Calculations on the hexagonal Ti(0001)/t-HfO2(001) interface with r²SCAN+rVV10 (remark: this method failed a lab check: work of separation) yield an ideal work of separation of 3.23 J/m^2. With r²SCAN+rVV10, we obtain for Ta2O5(110) (B-type pentoxide structure) with a Pd(001) overlayer (remark: this method failed a lab check: a work of adhesion's change between two substrates) an ideal work of separation of 1.25 J/m^2, an adhesion work (no more than twice the surface energy of the metal) of 1.25 J/m^2 and a contact angle θ of 114 degrees. Calculations on the cubic CdTe(100)/cubic BaSe(100) interface with r²SCAN+rVV10 yield an ideal work of separation of 0.564 J/m^2, a minimum distance across the interface d_min of 2.71 Å and an interface dipole (ID) of 1.41 eV. With r²SCAN+rVV10, we obtain for the hexagonal Nd(0001)/face-centered cubic Th(111) interface, coincidence cell 2 an ideal work of separation of 2.35 J/m^2, a minimum distance across the interface d_min of 3.58 Å and a contact potential difference of -0.286 eV. With r²SCAN+rVV10, we obtain for the cubic TiN(100)/cubic Cs2PbCl6(100) interface (remark: this method failed a lab check: work of separation) an ideal work of separation of 0.536 J/m^2. Calculations on the layered hexagonal MgMoN2(0001)/high-temperature hexagonal BaAl2O4(0001) interface with r²SCAN+rVV10 yield an ideal work of separation of 3.23 J/m^2, a minimum distance across the interface d_min of 2.06 Å and an interface dipole (ID) of 0.879 eV. With r²SCAN+rVV10, we obtain for the hexagonal MoSe2(0001)/hexagonal BaAgP(0001) interface an ideal work of separation of 0.623 J/m^2, a minimum distance across the interface d_min of 3.25 Å and an interface dipole (ID) of 2.63 eV. With r²SCAN+rVV10, we obtain for F-43m GaSb(100) on P4mm BaTiO3(100) an ideal work of separation of 0.788 J/m^2, a minimum distance across the interface d_min of 1.98 Å and an interface dipole (ID) of 0.479 eV.